Simulation summary

* amorphous In-Ga-Zn oxide (In:Ga:Zn = 1:3:6), H atom (neighbours Zn at 1.63 Å (which has 3 O), Zn at 1.79 Å (3 O); nearest O at 2.55 and 2.68 Å) at an O vacancy holding one H (charge -1; as H on metal; the missing O was bonded to 4 Zn; nearest metals Zn at 1.6 Å, Zn at 1.8 Å, Zn at 1.8 Å, Zn at 2.3 Å and Zn at 3.1 Å): r2SCAN (remark: such values missed their lab check, which had only other elements; a learned potential made the glass; metals trap two of the electrons, and in HSE06 such forms are almost never as stable as charge +1) quadrupole coupling C_Q of ²H 0.068 MHz, field-gradient asymmetry η 0.29